First-principles data

Q: What does r2SCAN+U+rVV10 give for Al2 Bi2 Ca1 Mn4 O16 Pb1 in #6?
A: The density is 6.34 g/cm³ and the energy above competing phases is 43 meV/atom.

Q: What does r2SCAN give for Nb8 O39 Sn4 W5 in #75?
A: The density is 5.88 g/cm³, the energy above competing phases is 26 meV/atom and the cohesive energy is 6.31 eV/atom.

Task: estimate the r2SCAN+rVV10 result for Ag3 Nb1 S4 in #218.
Answer: density 5.21 g/cm³ and cohesive energy 4.03 eV/atom

Task: estimate the r2SCAN result for paratellurite (TeO2).
Answer: density 5.87 g/cm³, energy above competing phases -63 meV/atom and cohesive energy 3.71 eV/atom
In experiments on it, the density is 5.9 g/cm³ and the cohesive energy is 241.8 kcal/mol.

Task: estimate the r2SCAN result for S24 Ta3 V10 in #8.
Answer: density 4.36 g/cm³, energy above competing phases 15 meV/atom and cohesive energy 4.96 eV/atom

Task: estimate the r2SCAN result for Mg5 Sc1 in #65.
Answer: density 2.03 g/cm³, energy above competing phases 9 meV/atom, cohesive energy 2.11 eV/atom and states at Fermi level 0.56 per eV per atom

Task: estimate the r2SCAN result for Fe1 Sb2 in #58.
Answer: density 7.85 g/cm³, cohesive energy 3.16 eV/atom and states at Fermi level 0.39 per eV per atom
Measurements on Fe1 Sb2 (Pnnm) find a density of 8.154 g/cm³ (loellingite, 298 K).

Q: What does r2SCAN+U give for Co1 O10 P2 Ti2 in #14?
A: The density is 3.60 g/cm³ and the energy above competing phases is -14 meV/atom.

Task: estimate the r2SCAN result for Ga1 Ge1 Ru2 in #225.
Answer: density 10.61 g/cm³, energy above competing phases 1 meV/atom, cohesive energy 5.13 eV/atom and states at Fermi level 0.48 per eV per atom

Q: What does r2SCAN give for Hg8 Mg1 S12 Zn3 in #42?
A: The density is 6.39 g/cm³, the energy above competing phases is 33 meV/atom and the cohesive energy is 2.40 eV/atom.

Q: What does r2SCAN give for As1 C1 Ge1 Mo2 in #160?
A: The density is 7.41 g/cm³, the cohesive energy is 4.96 eV/atom and the states at Fermi level is 0.511 per eV per atom.

Task: estimate the r2SCAN+rVV10 result for NbNi2Te3 in P21/m.
Answer: density 7.20 g/cm³, energy above competing phases -23 meV/atom, cohesive energy 4.44 eV/atom and states at Fermi level 0.42 per eV per atom